Q: What does hybrid DFT (HSE06) give for Ta4Ir intermetallic (space group #87)?
A: The volume is 17.1 Å³/atom.

Q: What does PET-OMAD-S (machine-learned potential) give for Li4Zn3 intermetallic (space group #191)?
A: The volume is 15.6 Å³/atom.

Task: estimate the AM05 result for D022 VPd3 (space group I4/mmm).
Answer: density of states within about 0.2 eV of the Fermi level 0.852 states/eV per atom, mean Fermi velocity 2.854 10⁵ m/s, spin polarisation near the Fermi level 10.42 % and largest spin moment on one atom 0.164 μB

Task: estimate the hybrid DFT (HSE06) result for molybdenum tungsten silicide (Mo3W3Si2) (space group #155) (+2% biaxial strain parallel to (0001), zero out-of-plane strain).
Answer: calculated band gap 0.00 eV